First-principles data

| Compound | Space group | Case | Functional | Result |
|---|---|---|---|---|
| orthorhombic CaO4Sn2 | No. 74 | (011) facet, half a layer of Ca termination above Sn | r2SCAN | surface formation energy 0.6 J m⁻² |
| alpha-Ga4GeO8 | C2/m | (010) surface, ending in Ga4GeO8 over Ga4GeO8 | r2SCAN | out-of-plane displacement of outer gallium atoms (positive away from the slab centre) -0.22 Å; out-of-plane displacement of outer germanium atoms (positive away from the slab centre) -0.37 Å |
| GaN | - | substitutional O impurity at the N site paired with a substitutional Cd impurity at the Ga site | r2SCAN | E(d = 3.23 Å) − E(nearest pair) for q = 0 (lowest found) 0.57 eV; E(d = 3.73 Å) − E(nearest pair) for q = 0 (lowest found) 0.62 eV; E(d = 3.74 Å) − E(nearest pair) for q = 0 (lowest found) 0.61 eV; E(d = 4.54 Å) − E(nearest pair) for q = 0 (lowest found) 0.58 eV |
| KNaEuNbO5 | P4/nmm | (100) surface, ending in 2 O over KNaEuNbO, from the bulk band edges | r2SCAN | ionization potential (IP) 4.0 eV |